compound; symmetry; functional; lowest optical phonon frequency at Γ (imaginary shown as negative) [1/cm]
BaSrGe2O6; P4/mmm; MACE-MPA-0 (machine-learned potential); 117.5